{"compound": "bixbyite indium oxide", "system": "Ti_{In}–N_{O}, charge +1, spin 1/2, on the In site with 6 O at a mean 2.19 Å, about C1 symmetry, nucleus: In with 5 O at 2.14 to 2.22 Å and 1 N at 2.21 Å, 2.21 Å from the atom with the most spin", "method": "PBEsol on HSE06 geometries", "remark": "this charge is never the stable one", "quadrupole coupling eQVzz/h of ¹¹⁵In [MHz]": 114, "net spin on the atom (in its Voronoi cell) [electrons]": -0.005}